Computed values

adsorbed PH3 on bare Cu(100), coverage 0.99 per nm², intact
functional: RPBE
d_min(P_ads-Cu_surf): 2.29 Å